Simulation summary

DFT (r2SCAN) gives Li3SbO4 in P2/c, no. 13 a G-modulus of 64 GPa and a Young's modulus (Y) of 158 GPa.

r2SCAN+rVV10 predicts that CoPSe in Pbca, no. 61 has a G-modulus of 116 GPa and a Young's modulus (Y) of 275 GPa.

r2SCAN+rVV10 gives Rb5As2Br2 in C2/m a G-modulus of 7 GPa and a Young's modulus (Y) of 17 GPa.

DFT (r2SCAN) gives Ba4Cr2WMoO12 in R-3m a G-modulus of 95 GPa and a Young's modulus (Y) of 238 GPa.

DFT (r2SCAN) predicts that GeSiON2 in Cm, no. 8 has a G-modulus of 83 GPa and a Young's modulus (Y) of 202 GPa.

DFT (r2SCAN) predicts that Na2ZrSiO5 in P2_1/c, no. 14 has a G-modulus of 62 GPa and a Young's modulus (Y) of 156 GPa.

DFT (LDA) predicts that HfCoAl2 in Cmcm, no. 63 has a G-modulus of 79 GPa and a Young's modulus (Y) of 202 GPa.

DFT (r2SCAN) predicts that Sc2Ni in Fd-3m has a G-modulus of 31 GPa and a Young's modulus (Y) of 83 GPa.

DFT (r2SCAN) predicts that CsAg2BiS3 in P21/c has a G-modulus of 9 GPa and a Young's modulus (Y) of 25 GPa.

r2SCAN+rVV10 predicts that Tl2SrO2 in R-3m, no. 166 has a G-modulus of 21 GPa and a Young's modulus (Y) of 53 GPa.

r2SCAN+U gives BaMnB2O5 in P2_1/c, no. 14 a G-modulus of 34 GPa and a Young's modulus (Y) of 89 GPa.

DFT (r2SCAN) predicts that HfZr4N in C2/c, no. 15 has a G-modulus of 61 GPa and a Young's modulus (Y) of 157 GPa.

r2SCAN+rVV10 gives Ca4FeNi2C5 in C2/m, no. 12 a G-modulus of 36 GPa and a Young's modulus (Y) of 94 GPa.

r2SCAN+rVV10 gives 2H-TaS2 (nonmagnetic calculation) a G-modulus of 34.6 GPa and a Young's modulus (Y) of 85.6 GPa.

DFT (r2SCAN) predicts that Ba4Ir2O9 in P-62m, no. 189 has a G-modulus of 41 GPa and a Young's modulus (Y) of 106 GPa.

DFT (r2SCAN) predicts that La2AgIn8 in P4/mmm, no. 123 has a G-modulus of 27 GPa and a Young's modulus (Y) of 70 GPa.

r2SCAN+U gives LaY15Mo16O48 in Cm, no. 8 a G-modulus of 71 GPa and a Young's modulus (Y) of 189 GPa.

r2SCAN+rVV10 gives CoIn24As7Te24 in P1, no. 1 a G-modulus of 15 GPa and a Young's modulus (Y) of 40 GPa.

r2SCAN+U+rVV10 gives MgV5O10 in P1 a G-modulus of 77 GPa and a Young's modulus (Y) of 199 GPa.

r2SCAN+rVV10 predicts that Zr3Cu4Ge6 in I4/mmm has a G-modulus of 77 GPa and a Young's modulus (Y) of 194 GPa.

DFT (r2SCAN) gives NbAs2 in C2/m a G-modulus of 98 GPa and a Young's modulus (Y) of 236 GPa.

DFT (r2SCAN) predicts that Sr5Mn5O13 in P4/m, no. 83 has a G-modulus of 89 GPa and a Young's modulus (Y) of 220 GPa.

DFT (r2SCAN) gives BaSrCaPd3O6 in Fmmm, no. 69 (nonmagnetic calculation) a G-modulus of 24.8 GPa and a Young's modulus (Y) of 67.9 GPa.

r2SCAN+rVV10 gives Cs2MgFe(CN)6 in Fm-3m, no. 225 a G-modulus of 18 GPa and a Young's modulus (Y) of 49 GPa.

DFT (r2SCAN) predicts that CuAl8 in I4/mmm, no. 139 has a G-modulus of 50 GPa and a Young's modulus (Y) of 129 GPa.

DFT (r2SCAN) gives γ-brass Fe2Zn11 a G-modulus of 52 GPa and a Young's modulus (Y) of 134 GPa.

DFT (r2SCAN) predicts that Ta5Ru3 in Cmmm, no. 65 has a G-modulus of 106 GPa and a Young's modulus (Y) of 280 GPa.

r2SCAN+rVV10 predicts that Er3O2F5 in Pnma, no. 62 has a G-modulus of 58 GPa and a Young's modulus (Y) of 150 GPa.

r2SCAN+rVV10 predicts that fresnoite-type Rb2V3O8 has a G-modulus of 23 GPa and a Young's modulus (Y) of 60 GPa.

r2SCAN+rVV10 predicts that La5HgTe4 in I4/m, no. 87 has a G-modulus of 28 GPa and a Young's modulus (Y) of 72 GPa.

DFT (r2SCAN) gives ordered Mg0.8Zn0.2O in I4/m, no. 87 a G-modulus of 120 GPa and a Young's modulus (Y) of 293 GPa.

r2SCAN+U gives orthorhombic NdFeO3 a G-modulus of 86 GPa and a Young's modulus (Y) of 222 GPa.